Compound; Functional; V-O distance to the leaving ligand in the reactant [Å]; Total Wiberg-Mayer bond order to the leaving ligand; Relaxed force constant of the bond that breaks [N/m]; Bader charge on the leaving ligand in the reactant [e]; Electronic dissociation energy to unrelaxed fragments [kJ/mol]
gas-phase reaction V(OH)4 → V(OH)3 + OH; PBE0-D3(BJ); 1.785; 0.94; 379; -0.57; 425
gas-phase reaction VOCl3 → VCl3 + O; PBE0-D3(BJ); 1.538; 2.14; 937; -0.65; 540